C14H13N5O5 [P-1] / r²SCAN+rVV10 shifted to the HSE06 gap / refractive index at long wavelengths 1.91 / electronic permittivity 3.65 / refractive index at 589 nm 2.18 / birefringence at long wavelengths 0.805 / birefringence at 589 nm 1.369 / onset of direct absorption at 1 per μm 2.62 eV
monoclinic YYbGe2O7 [C2] / r²SCAN shifted to the HSE06 gap / refractive index at long wavelengths 1.67 / electronic permittivity 2.78 / refractive index at 589 nm 1.68 / birefringence at long wavelengths 0.028 / birefringence at 589 nm 0.028 / Abbe number 84
cubic CoTcTiGe [F-43m] / r²SCAN / electrons per atom (filled shells, Ti 3d) 2.9 / band centre from the valence band top (filled shells, Ti 3d) -2.71 eV / electrons per atom (filled shells, Tc 4d) 6.5 / band centre from the valence band top (filled shells, Tc 4d) -2.61 eV / electrons per atom (filled shells, Co 3d) 8.0 / band centre from the valence band top (filled shells, Co 3d) -2.31 eV
RbCeSiS4 [P21] / r²SCAN+rVV10 / energy of formation -1.67 eV/atom
Tl2MgCrF6 [I4/mmm] / r²SCAN+U shifted to the HSE06 gap / refractive index at long wavelengths 1.75 / electronic permittivity 3.08 / refractive index at 589 nm 1.78 / birefringence at long wavelengths 0.019 / birefringence at 589 nm 0.019 / onset of direct absorption at 1 per μm 4.04 eV
tetragonal IrNa4O5 [I4] / HSE / calculated band gap 2.04 eV
monoclinic WYO4 [C2] / r²SCAN+U / gap slope with pressure -5.2 meV/GPa / calculated gap slope with log volume 0.83 eV / calculated least direct gap slope with log volume 0.89 eV / log moment slope with log volume 0.20 / hydrostatic bulk modulus 161 GPa
orthorhombic AlSr3Sb3 [Cmce] / r²SCAN+SOC / valence spin splitting 0.00 meV / valence spin splitting coefficient α 0.00 eV Å / conduction spin splitting 0.00 meV / conduction spin splitting coefficient α 0.00 eV Å